Calculated properties

AlH₃* + ScBr₃* → AlH₃Br* + ScBr₂* on Al₃Sc(111) (Al/Sc termination) by rev-vdW-DF2 (remark: the saddle is only one stage's, and another may be higher; DFT didn't follow the whole path) => Sc-Br bond length in the transition state (breaking bond) 3.50 angstrom, length of the forming Al-Br bond in the transition state 2.47 angstrom, absolute value of the transition-state imaginary frequency, frozen slab 32 cm-1, net Bader charge on the adsorbate in the activated complex -1.04 e, zero-point energy correction to the forward activation energy 0.04 eV